According to r2SCAN+rVV10, BaMg5Sb4 (#82) (spin-paired calculation) has a crystallographic density Dx of 4.14 g/cm3 and a cohesive energy (E_coh) of 2.91 eV per atom.
According to DFT (r2SCAN), AsOsSb (#19) has a crystallographic density Dx of 11.11 g/cm3, a decomposition energy ΔEd (compound minus competing phases) of 33 meV per atom and a cohesive energy (E_coh) of 4.65 eV per atom.
At the DFT (r2SCAN) level, Br2Eu (#136) shows a net magnetic moment μ of 2.33 μB/atom.
At the DFT (r2SCAN) level, Cd5LaSb4 (#164) shows a bulk elastic modulus of 44 GPa.
According to DFT (r2SCAN), NaNiSn (#14) has a mean atomic volume of 21.9 Å^3/atom.
At the DFT (PBE) level, Ge2LaNi2 (#139) shows an E_f of -0.69 eV per atom.
At the DFT (r2SCAN) level, LiMo2O4 (#14) shows a crystallographic density Dx of 6.25 g/cm3, a decomposition energy ΔEd (compound minus competing phases) of 88 meV per atom, a cohesive energy (E_coh) of 5.48 eV per atom and a density of states at the Fermi level of 0.13 per eV per atom.
At the DFT (PBE) level, BrIInK (#123) shows an E_f of -1.10 eV per atom.
According to DFT (r2SCAN), LiAs (P21/c) has a crystallographic density Dx of 3.76 g/cm3, a decomposition energy ΔEd (compound minus competing phases) of -7 meV per atom and a cohesive energy (E_coh) of 2.80 eV per atom. As measured, it has a density of 3.77 g/cm³ (monoclinic, X-ray).
At the DFT (r2SCAN) level, I15La5S8 (#8) shows a crystallographic density Dx of 3.75 g/cm3 and a cohesive energy (E_coh) of 3.47 eV per atom.
According to r2SCAN+U, Fe2O4Y (#10) has a net magnetic moment μ of 0.00 μB/atom.
According to DFT (r2SCAN), Hg3S10Sr7 (#6) has a mean atomic volume of 27.0 Å^3/atom.